First-principles data

Q: What does r2SCAN+rVV10 give for MoCl5 adsorbed on a full inhibitor layer of aniline (bound by aniline → C6H6N* + ½ H2; 2.0 per nm²) on bare (0001) face of cobalt (1.47 nm² supercell) (remark: the inhibitors move aside, over an unknown barrier)?
A: The shortest distance from the molecule's Cl to the surface's Co is 2.38 Å, the nearest-neighbour distance from the molecule's Mo to inhibitor N is 2.22 Å, the height of the precursor Mo atom above the topmost heavy atom of the undisturbed layer is 1.3 Å and the total Bader charge of the adsorbed molecule is -1.28 e.

Task: estimate the r2SCAN+rVV10 result for the reaction O-H* + O-WF5* → (O)2WF4* + HF (later ligand exchange; following O-H* + WF6 → O-WF5* + HF; the grafted W is bonded to one O of the surface) on amorphous SiO₂ with 4.1 OH/nm² (1.45 nm² surface cell) (remark: one patch of a glass that a learned potential made).
Answer: length of the newly formed W-O bond in the product 1.89 Å

Task: estimate the optB88-vdW//rev-vdW-DF2 result for N/Ni(111) adlayer system with atomic N (surface cell area 0.85 nm²) (remark: not checked against measurements; lies above a mixture of thinner and denser layers in rev-vdW-DF2).
Answer: average formation energy per adsorbed species at 11.8 per square nanometre, relative to N₂ in the gas phase 0.28 eV and average formation energy per adsorbed species at 17.7 per square nanometre, relative to N₂ in the gas phase 1.27 eV

Task: estimate the r2SCAN+rVV10 result for SiMe3Cl adsorbed on fluorinated monoclinic HfO2(001), with 7.6 bridging F per nm² (coverage 0.95 per nm², reacted: split into SiC3H9 (on O) and Cl (on Hf), 1 Si-Cl bond opened) (remark: not checked against measurements; one of several forms of this termination; the surface is metastable, as it has a lower form; other products may be lower).
Answer: reactive adsorption energy from the gas (negative if exothermic) -1.47 eV

Q: What does ωB97M-V/SMD//B3LYP-D4 with no outer waters give for aqueous [ScCl(OH)(H2O)4]⁺ (octahedral, singlet)?
A: The HOMO eigenvalue is -10.415 eV, the E(LUMO) (may correspond to a diffuse state) is 0.378 eV, the implicit solvation energy is -430.5 kJ mol⁻¹ and the dipole moment about the center of mass is 19.14 D.

Task: estimate the transition-state theory with Eckart tunneling on PBE0-D3(BJ)//ωB97X-D3(BJ) result for the gas-phase abstraction TaI5 + H → TaI4 + HI (remark: not checked against measurements; strong spin-orbit coupling is left out).
Answer: log10 of the high-pressure-limit rate constant (cm³ molecule⁻¹ s⁻¹) at 100 °C -9.2, log10 of the high-pressure-limit rate constant (cm³ molecule⁻¹ s⁻¹) at 200 °C -9.3, log10 of the high-pressure-limit rate constant (cm³ molecule⁻¹ s⁻¹) at 300 °C -9.3 and log10 of the high-pressure-limit rate constant (cm³ molecule⁻¹ s⁻¹) at 400 °C -9.3

Task: estimate the HSE06 on r2SCAN geometries result for an O atom (bonded to 2 Ga and 1 Zn; 3.18 Å from the defect) at an O vacancy holding one H (charge -1; as H on metal; the missing O was bonded to 1 In, 1 Ga and 1 Zn; nearest metals Ga at 1.4 Å, In at 1.7 Å, Zn at 2.2 Å, Zn at 3.3 Å and In at 3.5 Å) in amorphous-phase InGaZnO₄ (remark: such values missed their lab check; a learned potential made the glass; metals trap two of the electrons, and in HSE06 such forms are almost never as stable as charge +1).
Answer: ¹⁷O quadrupole coupling constant (C_Q) 4.08 MHz

Task: estimate the PBE0-D3(BJ) result for gaseous Mo(acac)3 (acac: acetylacetonato).
Answer: Mo-O internuclear separation (center-ligand) 2.068 Å, IAO atomic charge at the Mo centre 1.44 e and QTAIM charge on the central Mo 2.11 e

Task: estimate the harmonic transition-state theory on optB88-vdW//rev-vdW-DF2 result for the reaction Ti(C6H6)* → Ti(cyclo[CCHCHCHCHCH])* + H* on Al-terminated Al3Ti(110) (remark: the same calculation in rev-vdW-DF2 missed its lab check on barriers).
Answer: log10(kf/s⁻¹) at 200 °C -5.1, log10(kf/s⁻¹) at 300 °C -2.0, log10(kf/s⁻¹) at 400 °C 0.1 and common logarithm of the rate constant of the back reaction in s⁻¹ per site, at 300 °C and unit coverages 3.9

Task: estimate the r2SCAN+rVV10 result for O-deficient, Sc-doped monoclinic HfO₂ (P21/c), 18.8% of cation sites holding Sc and 4.69% of O sites empty for charge neutrality (zero stress, one Hf₂₆Sc₆O₆₁ special quasirandom structure (SQS)).
Answer: density ρ 8.931 g/cc and effective polar phonon frequency 350 cm-1

Task: estimate the PBEsol ΔSCF on HSE06 geometries result for an O atom (bonded to 1 H at 1.00 Å and 2 Si at 1.75 to 1.78 Å; bonded to the added H; 0.9 Å into the amorphous SiO2 from the interface at the Si face (0001) of 4H-SiC) at a regular C-C bond with added H (charge +1; 0.2 Å into the 4H-SiC from the interface at the Si face (0001) of 4H-SiC) in a stack of SiO₂/4H-SiC (polar faces, model 4) (remark: atoms' shifts narrowly missed their lab check; one small model of the interface; the passivant doesn't stay bonded at the defect).
Answer: ΔEB(O 1s) referenced to the average line position inside the a-SiO₂ layer without the defect 2.09 eV, initial-state (IS) core-level shift ΔEIS of O 1s, with the mean binding energy inside the defect-free amorphous SiO₂ taken as zero 2.59 eV and total minus initial-state O 1s BE shift, both measured from the mean line inside the amorphous SiO₂ with the defect absent -0.50 eV

Task: estimate the HSE06 on r2SCAN geometries result for an O atom (bonded to 3 Ga; 2.40 Å from the defect) at an O vacancy holding two H (charge 0; as two H on metals; the missing O was bonded to 3 Ga; nearest metals Ga at 1.6 Å, Ga at 2.0 Å, Ga at 2.1 Å, Ga at 3.5 Å and Ga at 3.5 Å) in Ga-Zn-O in the amorphous phase (Ga:Zn at. ratio 5:1) (remark: such values missed their lab check; a learned potential made the glass).
Answer: ¹⁷O quadrupole coupling constant (C_Q) 3.80 MHz

Q: What does rev-vdW-DF2 give for a parallel bilayer of BN in Ab Bc stacking (under a vertical pressure of 4 GPa, sites lettered from the bottom, anions in capitals) (remark: not checked against measurements)?
A: The valence-band maximum (VBM) vs. vacuum above the slab is -5.840 eV and the energy of the conduction band bottom with the top-side vacuum level set to zero is -1.485 eV.

Task: estimate the DFT (r2SCAN) result for the 11 O atoms (those within 4 Å of the defect) at an O vacancy holding one H (charge +1; as H on metal; the missing O was bonded to 3 In; nearest metals In at 1.8 Å, In at 2.1 Å, In at 3.5 Å, In at 3.6 Å and In at 3.6 Å) in In-Zn-O in the amorphous phase (In:Zn at. ratio 2:1) (remark: not checked against measurements; a learned potential made the glass; includes a lasting rearrangement of the glass; without the cell's charged background, about 0.2 eV higher per unit of positive charge).
Answer: average initial-state O 1s core-level binding energy shift relative to the same atoms in the defect-free structure 0.06 eV

Q: What does r2SCAN on HSE06 geometries give for a C-on-O substitution in ZnO (charge 0, spin 1, about C1 symmetry, nucleus: O with 4 Zn at 1.98 to 2.01 Å, 3.15 Å from the atom with the most spin)?
A: The spin-up minus spin-down electron count in the atom's Voronoi cell is 0.052 electrons.

Task: estimate the PBEsol ΔSCF on r2SCAN+rVV10 geometries result for an S atom (bonded to 4 F, and to 2 Ru of the surface) of intact adsorbed SF4 on adsorbate-free Ru (0001) facet (adsorption density 0.99 nm⁻²) (remark: its lab check passed, but had no case like this; at best metastable, as a reacted form is lower).
Answer: S 2p3/2 core-level binding energy relative to EF (calibrated against one experimental peak) 166.26 eV

Task: estimate the r2SCAN+rVV10 result for one Ar atom in hydrogenated a-C containing 36 atom % H (C₉₆H₅₄ supercell) (most favorable site in one cell, center to nearest glass atom 2.8 Å before insertion, shortest contact after insertion 2.80 Å for Ar–H) (remark: not checked against measurements; the glass is a bond-switching model).
Answer: solution energy E_sol (gas-phase reference, negative = bound) -0.28 eV and zero-point energy correction to the solution energy 0.01 eV

Q: What does DFT (r2SCAN) give for H in an interstitial position in zircon-type HfSiO₄ (charge +1, C1 symmetry, atom: the defect's H, with 1 O and 1 Hf as neighbours)?
A: The on-site force constant along the stiffest axis (all other atoms fixed) is 35.5 eV/Å², the second-largest eigenvalue of the single-atom Hessian (all other atoms frozen) is 5.43 eV/Å², the lowest eigenvalue of the single-atom Hessian (all other atoms frozen) is 2.30 eV/Å² and the harmonic zero-point energy difference (H minus D) is 90 meV.

Q: What does BEEF-vdW on rev-vdW-DF2 geometries give for an ordered monolayer of the carboxylic acid C19H38O2 (R-COOH → RCOO* + ½ H2, R = octadecyl) on bare W(110) (4.04 molecules per nm², 2 per cell) (remark: this kind of calculation missed its lab check; such changes were mostly too negative)?
A: The work function shift ΔΦ on coating is -1.92 eV.

Task: estimate the RPBE on rescaled rev-vdW-DF2 geometries result for Al/Ru-terminated RuAl(110) with one Ru atom 4.2 Å below the surface replaced by Ga (remark: the same calculation in rev-vdW-DF2 missed its lab check on pure metals).
Answer: formation energy of substitutional Ga at the Ru site relative to GaH₃(g) − 3/2 H₂(g) and Ru(s) -0.56 eV

Q: What does PBEsol on r2SCAN+rVV10 geometries give for wurtzite AlN with Ge replacing Al at the 180° domain wall on (112̄0) ((11-20) armchair IDB, defect in the +1 charge state, 107 Å² of wall per defect, wall constrained to stay flat while moving) (remark: not checked against measurements)?
A: The ΔE‡ for motion of the undefected domain wall, same area of wall is 1.873 eV.

Q: What does DFT (r2SCAN) give for an O atom (bonded to 3 Ga; 3.83 Å from the defect) at interstitial H (charge +1; as a hydroxyl; nearest metals Ga at 2.5 Å, Ga at 2.6 Å, Ga at 2.9 Å, Ga at 3.0 Å and Ga at 3.3 Å) in amorphous-phase Ga₂O₃ (remark: such values missed their lab check; a learned potential made the glass)?
A: The ¹⁷O quadrupole coupling constant (C_Q) is 4.24 MHz and the asymmetry parameter η of the electric field gradient tensor is 0.72.

Task: estimate the one-shot HSE06 on r2SCAN+rVV10 orbitals and geometries result for a freestanding (011)-oriented ZrO₂ thin film 4 cation layers thick, cut from the ferroelectric orthorhombic Pca2_1 phase (polar axis: c, cell area: 38 Å², adsorbed H₂O: 3 per face, H⁺ moved from positive to negative face: 1) (remark: not checked against measurements; rough, as the bare film leaves this phase).
Answer: ΔE_ads per cell for H₂O on the clean film (negative for exothermic adsorption) -5.424 eV

Q: What does hybrid DFT (HSE06) give for wz-AlN:Ca,Hf with 8.33% Ca and 8.33% Hf as percentages of all cation sites (stress-free, Al₄₀Ca₄Hf₄N₄₈ SQS supercell, one configuration, monodomain) (remark: not checked against measurements)?
A: The elastic constant C11 is 331 GPa, the elastic constant C12 is 139 GPa, the elastic constant C13 is 118 GPa, the elastic constant C33 is 286 GPa and the elastic constant C44 is 102 GPa.